At the scalar-relativistic Hartree-Fock level, a neutral Na atom interacting with a neutral Pd atom in vacuum (lowest state found, impact parameter b = 0, vs. E_cm) (remark: not checked against measurements) shows an internuclear separation at closest approach for E = 1 eV of 2.026 angstrom, an internuclear separation at closest approach for E = 3 eV of 1.788 angstrom, an internuclear separation at closest approach for E = 10 eV of 1.495 angstrom, an internuclear separation at closest approach for E = 30 eV of 1.239 angstrom, an internuclear separation at closest approach for E = 100 eV of 0.965 angstrom and an internuclear separation at closest approach for E = 300 eV of 0.721 angstrom.

At the r²SCAN+rVV10 level, a parallel bilayer of H-MoTe2 with its upper layer shifted 1/6 of the cell's long diagonal from AbA AbA stacking (at +2% biaxial strain, sites lettered from the bottom, anions in capitals, AbA BcB is at 1/3) (remark: not checked against measurements) shows a relative energy with respect to AbA BcB stacking of 58.53 meV per unit cell, a vertical distance between the nearest atomic planes of adjacent layers of 3.966 angstrom and a potential step ΔV (upper minus lower vacuum) of -9.8 mV.

According to r²SCAN, an In atom (bonded to 6 O; 3.80 Å from the defect) at an O vacancy holding two H (charge +2; as one H on metal and a hydroxyl; the missing O was bonded to 2 In, 1 Ga and 1 Zn; nearest metals In at 2.0 Å, In at 2.2 Å, Ga at 2.2 Å, Zn at 2.9 Å and Ga at 3.4 Å) in a-In–Ga–Zn–O with cation ratio In:Ga:Zn = 3:1:2 (remark: not checked against measurements; a learned potential made the glass; without the cell's charged background, about 0.2 eV higher per unit of positive charge; with the core hole its sign may differ) has an initial-state indium 1s core-electron binding energy minus its mean value in the film without defects of -0.11 eV and an initial-state In 1s core-level binding energy shift relative to the same atom in the defect-free structure of 0.11 eV.

At the HSE06 ΔSCF on r²SCAN+rVV10 geometries level, an N atom (in C12H31N4W; bonded to H, 2 C and W; donating an H bond to O) of reacted W(NtBu)2(NMe2)2 (turned into C12H31N4W (with H from the slab, on O)) on α-quartz SiO2(0001) with 9.7 geminal silanols per nm² (coverage 0.70 per nm²) (remark: its lab check passed, but had no case like this; other products may be lower) shows a N 1s core-level binding energy (CLBE, from the surface's pre-adsorption vacuum level, aligned to one measured peak) of 405.29 eV.

According to r²SCAN, an O atom (bonded to 1 In, 1 Ga and 1 Zn at 1.82 to 2.03 Å) in a-In–Ga–Zn–O with cation ratio In:Ga:Zn = 4:2:3 (melt-quench model no. 4, without defects) (remark: such values missed their lab check; a learned potential made the glass) has a ¹⁷O QCC (C_Q) of 4.44 MHz and a quadrupolar asymmetry of 0.52.

According to GGA-PBEsol, diffusion of the Mo vacancy along the coincidence interface of tetragonal MoSi2(110) with Si-terminated 3C-SiC(111) (matched at 4:9 surface cells, rotated by 0.1°, SiC strained by -2% and -2.3%) (remark: the same calculation in r2SCAN missed its lab check; an idealized interface; may depend on the cell's width) has an E_m along [-111] of 3.91 eV, a migration barrier in the plane, perpendicular to [-111] of 4.09 eV, an excess migration barrier over bulk for the easiest direction of -1.71 eV and a migration barrier in the easiest direction minus the bulk's, plus the segregation energy of -3.02 eV.

According to ωB97X-D3(BJ), the transition state of the gas-phase reaction MoOCl4 + Si(OH)(OSiH3)3 → MoO(OH)Cl3 + SiCl(OSiH3)3 (singlet path; second reactant: a molecular model of a lone silanol; surface modeled: silica) has a length of the breaking Mo–Cl bond of 2.63 angstrom, a Mayer bond index of the breaking Mo···Cl bond of 0.53, a length of the breaking Si–O bond of 1.85 angstrom, a Mayer bond index of the breaking Si···O bond of 0.71, a r_Mo–O (forming bond) of 2.04 angstrom and a Mayer bond index for the forming Mo-O bond of 0.53.

At the RPBE + transition-state theory with r²SCAN vibrations level, the Si adatom on Si-terminated fluorite CoSi2(311) (without reconstruction, thermodynamically most stable termination) (remark: the same calculation in r2SCAN missed its lab check on pure metals' adatoms; the vibrations may not be converged with the k-points; this ideal face wouldn't be stable in equilibrium) shows a log10 of the single-defect diffusivity in the [0-11] direction in cm² s⁻¹ at 300 °C of -7.8.

According to RPBE ΔSCF on r²SCAN+rVV10 geometries, a Ga atom (in C2H6Ga; bonded to 2 C, and to 3 Ru of the surface) of the adsorbed product of the step GaMe3 → GaMe2* + Me* on clean Ru(0001) surface (coverage = 0.99/nm2) (remark: not checked against measurements; the product may have lower forms) has a core-level Ga 2p3/2 binding-energy shift (relative to Ga bonded to 3 C in gaseous GaMe3, after adding the adsorbate-free surface's work function) of -2.11 eV.

At the ωB97M-V//ωB97X-D3(BJ) level, the gas-phase dissociative electron attachment e⁻ + Hdmae → (CH3)2NCHCH2OH⁻ + H (parent molecule: 2-dimethylaminoethanol) (remark: not checked against measurements) shows a minimum energy thermochemically required for the reaction at 0 K of 3.60 eV.

According to optB86b-vdW on r²SCAN geometries, a neutral Al vacancy in TiAl3 (I4/mmm) (rich limits set by the pure elements or spontaneous vacancies, ignoring other compounds) (remark: not checked against measurements) has a formation energy in the Ti-rich limit of 1.90 eV and a formation energy in the Al-rich limit of 2.44 eV.

According to r²SCAN, ZnO (P63mc) with Y on 2.78% of the Zn sites (1.2×10²¹ cm⁻³) (periodic array of neutral dopants, at the undoped r2SCAN lattice) (remark: not checked against measurements) has a (E_F − E_CBM)_SOC − (E_F − E_CBM)_noSOC for the rigid-band pristine host with the same number of electrons of 0.001 eV.